| Crystal | Symmetry | Case | measured | Functional | Remark | Result |
|---|---|---|---|---|---|---|
| triclinic Sr2Sn(Se4)(OH)6·6H2O | P-1 | - | - | r²SCAN + SOC | The undoped crystal's own electrons and holes change the coefficient by 10 μV/K or more up to 10¹⁸ per cm³ at 600 K and up to 10¹⁹ at 900 K, and the second set's often at heavier doping and lower temperature too. Those values, of which some even have their sign reversed, hang on the gap, and on giving electrons and holes the same relaxation time. r2SCAN usually makes a gap too narrow. HSE06 gives these bands a gap of 1.45 eV | undoped Seebeck coefficient (best conducting, 600 K) -686 μV/K; undoped Seebeck coefficient (best conducting, 900 K) -508 μV/K; undoped Seebeck coefficient (second, 600 K) -11 μV/K; undoped Seebeck coefficient (second, 900 K) 67 μV/K; undoped Seebeck coefficient (third, 600 K) 847 μV/K; undoped Seebeck coefficient (third, 900 K) 624 μV/K |
| orthorhombic Mg2MnSe3 | Imm2 | - | - | r²SCAN+rVV10 | - | isochoric specific heat at 298 K 0.407 J/(g K) |
| CrB-type MnB | - | T = 300 K | - | r²SCAN | - | median free path (heat carriers) 150 nm; median speed (heat carriers) 4.7 km/s; median lifetime (heat carriers) 29 ps |
| LiNbO3-type MgTiO3 | - | - | MgTiO3 (R-3): linear thermal expansion coefficient 9.2 10⁻⁶/K (313 to 673 K, commercial dielectric ceramic grade) | r²SCAN | - | mean linear thermal expansion at 300 K 7.8 ppm/K; mean linear thermal expansion from 300 to 1000 K 9.5 ppm/K; fully quasi harmonic thermal expansion at 300 K 8.1 ppm/K; mean Gruneisen parameter at 300 K 1.33; thermal pressure at 300 K 3.9 MPa/K; zero point swelling 0.83 % of volume |
| orthorhombic CoMoTeO6 | P2_12_12 | - | - | r²SCAN+U+rVV10 and HSE06 | - | elastic constant (C44) 18.7 GPa; elastic constant (C55) 25.9 GPa; elastic constant (C66) 53.0 GPa |
| monoclinic Ag3CuF6 | P2_1/c | - | - | HSE06 | - | electronic permittivity 5.20; refractive index 2.28; birefringence 0.167; reflectance below the gap 0.152; electronic polarisability 18.7 Å³ per formula unit |
| LaCoIn5 | P4/mmm | - | - | r²SCAN | - | rms displacement at 298 K (La, c) 0.083 Å; rms displacement at 298 K (La, perpendicular to c) 0.074 Å; rms displacement at 298 K (Co, c) 0.095 Å; rms displacement at 298 K (Co, perpendicular to c) 0.085 Å; rms displacement at 298 K (In, c) 0.101 Å; rms displacement at 298 K (In, perpendicular to c) 0.104 Å |
| tetragonal Mg2SnSiP4 | I-4 | Mg 2p level, reference: magnesium, in space group 194 | - | r²SCAN | - | binding energy from the valence band top 48.99 eV; binding energy shift -0.51 eV; initial state part of the shift -1.45 eV; screening part of the shift 0.94 eV |
| rhombohedral RbAuF6 | R-3 | electron transport | - | HSE06 + SOC | The electrons are so heavy that they may hop rather than move in bands, which the calculation assumes | Seebeck coefficient at 600 K (doping 1e+18 per cm³) -871 μV/K; Seebeck coefficient at 600 K (doping 1e+19 per cm³) -672 μV/K; Seebeck coefficient at 600 K (doping 1e+20 per cm³) -474 μV/K; Seebeck coefficient at 600 K (doping 1e+21 per cm³) -274 μV/K |
| ZnTa2O6 | P42/mnm | - | - | r²SCAN | - | rms displacement along one axis at 298 K (Zn) 0.086 Å; rms displacement along one axis at 298 K (Ta) 0.077 Å; rms displacement along one axis at 298 K (O) 0.076 Å |
| Al2GeS | I-42d | - | - | HSE06 + SOC | - | undoped conductivity over relaxation time (a, 900 K) 0.00023 ×10¹⁸ per Ω m s; undoped conductivity over relaxation time (c, 900 K) 0.00026 ×10¹⁸ per Ω m s |
| monoclinic Cd2Sn2Sb3P | C2 | - | - | r²SCAN + SOC | The undoped crystal's own electrons and holes change the coefficient by 10 μV/K or more up to 10¹⁸ per cm³ at 300 K, up to 10¹⁹ at 600 K and up to 10²⁰ at 900 K, and the second set's often at heavier doping and lower temperature too. Those values, of which some even have their sign reversed, hang on the gap, and on giving electrons and holes the same relaxation time. r2SCAN usually makes a gap too narrow. HSE06 gives these bands a gap of 0.26 eV | undoped conductivity over relaxation time (best conducting, 300 K) 0.32 ×10¹⁸ per Ω m s; undoped conductivity over relaxation time (best conducting, 600 K) 1.1 ×10¹⁸ per Ω m s; undoped conductivity over relaxation time (best conducting, 900 K) 2.2 ×10¹⁸ per Ω m s; undoped conductivity over relaxation time (second, 300 K) 0.21 ×10¹⁸ per Ω m s; undoped conductivity over relaxation time (second, 600 K) 0.74 ×10¹⁸ per Ω m s; undoped conductivity over relaxation time (second, 900 K) 1.6 ×10¹⁸ per Ω m s |
| monoclinic ZnBe2Se3 | Cc | T = 600 K | - | r²SCAN | - | lattice thermal conductivity 8.7 W/(m K); isotopically pure lattice thermal conductivity 9.0 W/(m K); lattice thermal conductivity in 100 nm grains 4.7 W/(m K); lattice thermal diffusivity 4.1 mm²/s; isochoric heat capacity 2.10 MJ/(m³ K); heat capacity weighted anharmonic linewidth percent of frequency 1.5 |
| Sc4OsCl4 | C2/c | at 300 K | - | r²SCAN | - | frequency below which heat is carried (50%) 51 cm-1; frequency below which heat is carried (90%) 144 cm-1 |
| CrTiVSe4 | Cm | - | - | r²SCAN | - | mean phonon frequency (Cr) 207 cm-1; mean phonon frequency (Ti) 205 cm-1; mean phonon frequency (V) 196 cm-1; mean phonon frequency (Se) 159 cm-1 |
| tetragonal SrC2 | I4/mmm | holes | - | r²SCAN + SOC | - | highest power factor over relaxation time (300 K) 16 ×10¹⁰ W/(m K² s); highest power factor over relaxation time (600 K) 48 ×10¹⁰ W/(m K² s); highest power factor over relaxation time (900 K) 69 ×10¹⁰ W/(m K² s) |